DFT results

crystal, system, theory, remark, "log10 of the rate constant of crossing the barrier in s⁻¹ (from an intermediate, 100 °C)", "log10 of the rate constant of crossing the barrier in s⁻¹ (from an intermediate, 200 °C)", "log10 of the rate constant of crossing the barrier in s⁻¹ (from an intermediate, 300 °C)", "log10 of the rate constant of crossing the barrier in s⁻¹ (from an intermediate, 400 °C)"
α-cristobalite SiO2(101) surface with 4.9 single silanol groups/nm², "reaction Zr-O-H* + SiH3(NiPr2) → Zr-O-SiH3* + HNiPr2 (next cycle's ligand exchange; following O-H* + ZrCl4 → O-ZrCl3* + HCl and then O-ZrCl3* + H2O → O-ZrCl2(OH)* + HCl and then O-ZrCl2(OH)* + H2O → O-ZrCl(OH)2* + HCl and then O-ZrCl(OH)2* + H2O → O-Zr(OH)3* + HCl; the grafted Zr is bonded to one O and one OH of the surface), 1.63 nm² cell", transition-state theory on r2SCAN+rVV10, this method missed its lab check on barriers; a higher saddle may lie on the way; the products lie above the transition state, 7.7, 8.5, 9.0, 9.3